ordered W0.5Mo0.5Ru3 [P-3m1, No. 164], neutral Mo on the W site, cell size N_atoms = 48 / SG4 / mean density of states in a window of roughly ±0.4 eV centred on EF 1.000 states/eV per atom
Na2CdGeO4 [I-4, No. 82] / MACE-MPA-0 (machine-learned potential) (remark: without LO-TO splitting) / highest phonon wavenumber at q = 0 (without LO–TO splitting) 685 cm^-1
Hf3S5Te [P31m, No. 157], two-dimensional crystal, 1 ML / r2SCAN / electron affinity χ 4.9 eV
MgLa2Zn3Al4 [P-4m2, No. 115], neutral interstitial Zn, cell size N_atoms = 30 / LDA / mean density of states in a window of roughly ±0.4 eV centred on EF 0.292 states/eV per atom